{"formula": "β-Si3N4(0001) functionalized with NH2 at 6.0/nm² and NH at 6.0/nm²", "case": "band of the antisymmetric Si-N stretch of N bonded to Hf and two Si (one mode per cell) at the reacting site after the step N-H* + HfCl4 → N-HfCl3* + HCl, 1.5 nm² cell", "xc": "r2SCAN+rVV10", "remark": "such values missed their lab check in r2SCAN+rVV10; the product may have lower forms", "harmonic wavenumber [cm-1]": 1045, "harmonic wavenumber with D in place of H [cm-1]": 1045}
{"formula": "α-cristobalite SiO2(101) surface with 4.9 single silanol groups per nm²", "case": "band of the symmetric N-C stretch of CH3 bonded to N (3 modes per cell) at the reacting site after the step O-H* + HfCp(NMe2)3 → O-Hf(NMe2)3* + CpH, 1.6 nm² cell", "xc": "rev-vdW-DF2", "remark": "such values missed their lab check in r2SCAN+rVV10; the product may have lower forms", "harmonic wavenumber (intensity-weighted mean) [cm-1]": 940}
{"formula": "hydroxylated α-Al2O3(0001) (15.3 bridging OH/nm²)", "case": "band of the symmetric Si-Cl stretch of Cl bonded to Si (mixed with the motion of the slab's own bonds; skeletal bend at Al bonded to six O; one mode per cell) at the reacting site after the step O-H* + Si(nPr)Cl3 → O-Si(nPr)Cl2* + HCl, 1.4 nm² cell", "xc": "r2SCAN+rVV10", "remark": "such values missed their lab check in r2SCAN+rVV10; the product may have lower forms; less sure, as it couples to atoms that were held", "harmonic wavenumber [cm-1]": 437, "harmonic wavenumber with D in place of H [cm-1]": 439}
{"formula": "pristine Mo(110) slab", "case": "band of the C-H stretch of CH3 bonded to Mo and Si (the higher in wavenumber of 2 such; 2 modes per cell) at the reacting site before the step Cl* + SiMe3* → SiMe3Cl (earlier: SiMe3Cl dissociates at its bond to Cl), 1.1 nm² cell", "xc": "rev-vdW-DF2", "remark": "such values missed their lab check in r2SCAN+rVV10", "harmonic wavenumber (intensity-weighted mean) [cm-1]": 2944}